Q: What does TASK on r²SCAN geometries give for Ge-doped InSb (F-43m, 2.3×10²⁰ cm⁻³, 1.56% of Sb sites substituted) (periodic array of neutral dopants, at the undoped r2SCAN+rVV10 lattice, no spin-orbit coupling) (remark: not checked against measurements)?
A: The dopant scattering strength for holes 0.18 eV from the band edge at scattering vector 0.42 Å⁻¹, as rms matrix element times cell volume is 47 eV Å³.

Q: What does DFT-r2SCAN give for Be-doped InSb (F-43m, 9.0×10²⁰ cm⁻³, 6.25% of In sites substituted) (periodic array of neutral dopants, at the undoped r2SCAN+rVV10 lattice, no spin-orbit coupling) (remark: not checked against measurements)?
A: The dopant scattering strength for holes 0.27 eV from the band edge at scattering vector 0.68 Å⁻¹, as rms matrix element times cell volume is 9 eV Å³.

Task: estimate the DFT-r2SCAN result for BP:Be (F-43m, [Be] = 1.3×10²¹ cm⁻³, 3.12% of the B sublattice) (periodic array of neutral dopants, at the undoped r2SCAN lattice, no spin-orbit coupling) (remark: not checked against measurements).
Answer: dopant scattering strength for holes 0.43 eV from the band edge at scattering vector 0.69 Å⁻¹, as rms matrix element times cell volume 60 eV Å³

Task: estimate the TASK on r²SCAN geometries result for GaP:Be (F-43m, [Be] = 1.5×10²¹ cm⁻³, 6.25% of the Ga sublattice) (periodic array of neutral dopants, at the undoped r2SCAN lattice, no spin-orbit coupling) (remark: not checked against measurements).
Answer: dopant scattering strength for holes 0.29 eV from the band edge at scattering vector 0.81 Å⁻¹, as rms matrix element times cell volume 22 eV Å³